crystal	case	theory	remark	result
GaN(0001), with OH on three in four of the top Ga atoms and H2O on the rest, after replacing 1.0 OH per nm² by F	reaction OH(surface) + HF(g) → F(surface) + H2O(g), 1.05 nm² cell	RPBE//r2SCAN+rVV10	not checked against measurements; the polar slab has an unscreened field; the starting surface has a lower form	mean ΔE_rxn from zero up to this coverage -0.47 eV
Al at the Σ9 (221)[1-10] symmetric tilt grain boundary in fcc Ir	1.13 solute atoms per nm²	DFT (PBEsol)	the same calculation in r2SCAN missed its lab check	most negative segregation energy among the sites, from the most stable site in bulk Ir (negative = attractive) -0.13 eV